First-principles data

orthorhombic ReVMo₂Te₈ (Imm2, orthorhombic), neutral point defect Moᵢ, periodic cell with 24 atoms by r2SCAN+rVV10 (remark: doubtful: the moment doesn't fit the electron count, so bands are partly filled on this k-mesh) => calculated gap between filled and empty levels 0.000 eV
ordered Hf₀.₆Zr₀.₄S₀.₄Se₁.₆, point defect P_Se (site 4 of 8) in a sheet, 12.5% P substitution by DFT (PBEsol) => calculated gap between filled and empty levels 0.000 eV, calculated widest gap near the Fermi level 0.252 eV
triclinic ordered VPtS₁.₅Se₂.₅ (P1, triclinic), point defect Sb_V (next to 3 S and 3 Se), site fraction 1/4 by B1WC (remark: doubtful: the moment doesn't fit the electron count, so bands are partly filled on this k-mesh) => calculated gap between filled and empty levels 0.000 eV, net spin moment of the cell 3.5 μB, largest spin moment on one atom 1.630 μB
monoclinic Cr₂Mo₄S₄AsSe₇ (Pm, monoclinic), closely spaced dopants by r2SCAN+rVV10 (remark: doubtful: the moment doesn't fit the electron count, so bands are partly filled on this k-mesh) => calculated gap between filled and empty levels 0.000 eV
fergusonite lutetium niobate (C2/c, monoclinic), point defect Dy_Lu, 25% Dy substitution by HSE06 hybrid DFT => calculated gap between filled and empty levels 5.136 eV, net spin moment of the cell 5 μB, largest spin moment on one atom 4.911 μB
stannite copper cadmium tin selenide, point defect P_Cu, site fraction 1/10 by DFT-LDA => calculated gap between filled and empty levels 0.100 eV
trigonal Ga₂InN₂As (P3m1, trigonal), neutral point defect V_Ga (next to 4 N), periodic cell with 48 atoms by rMS-RPBEl => calculated gap between filled and empty levels 0.000 eV
monoclinic Ga₇P₃Sb₄ (Cm, monoclinic), point defect B_Ga (site 1 of 7), site fraction 1/21 by r2SCAN meta-GGA => calculated gap between filled and empty levels 0.000 eV
orthorhombic SnAlAgSe₄ (Imma, orthorhombic), neutral point defect V_Sn, periodic cell with 28 atoms by DFT-LDA => calculated gap between filled and empty levels 0.000 eV
InN (F-43m) by r2SCAN+SOC => calculated gap between filled and empty levels 0.000 eV
alpha-V2O5 (Pmmn), Cu substituting for V, 1 in 8 by PBE0 => calculated gap between filled and empty levels 2.546 eV, net spin moment of the cell 2 μB, largest spin moment on one atom 1.327 μB
rhombohedral ordered AlP₀.₂₅As₀.₂₅Sb₀.₅ (R3m, rhombohedral), neutral point defect Al_Sb (site 2 of 2), periodic cell with 32 atoms by DFT-LDA => calculated gap between filled and empty levels 0.000 eV
hexagonal lithium peroxide, point defect Ni_Li (site 2 of 2), site fraction 1/16 by HISS => calculated gap between filled and empty levels 2.914 eV, net spin moment of the cell 1 μB, largest spin moment on one atom 1.526 μB
trigonal Cu₂Mg₂Ca₃P₄ (P-3m1, trigonal), neutral point defect Cu_P (7-fold site), periodic cell with 33 atoms by PBEsol+D3 => calculated gap between filled and empty levels 0.000 eV
ScVCr2O6 (R3) by BEEF-vdW => calculated gap between filled and empty levels 0.000 eV
monoclinic Hg₄Cd₂Se₃Te₃ (Cm, monoclinic), point defect Ga_Hg (next to 2 Se and 2 Te), site fraction 1/12 by r2SCAN meta-GGA => calculated gap between filled and empty levels 0.000 eV